First-principles data

formula & case & method & remark & initial-state Zn 1s core-level binding energy shift relative to the Zn average in the defect-free film [eV] & Zn 1s binding energy shift without final-state effects, relative to the same atom in the absence of the defect [eV] \\
\hline
glassy InGaZnO4 & Zn atom (bonded to 4 O; 3.71 Å from the defect) at interstitial H (charge -1; as a hydroxyl; nearest metals Zn at 2.1 Å, Ga at 2.4 Å, In at 2.5 Å, Zn at 2.6 Å and Zn at 2.7 Å) & r2SCAN & not checked against measurements; a learned potential made the glass; metals trap two of the electrons, and in HSE06 such forms are almost never as stable as charge +1; includes a lasting rearrangement of the glass; without the cell's charged background, about 0.2 eV higher per unit of positive charge; with the core hole its sign may differ & 0.64 & 0.80 \\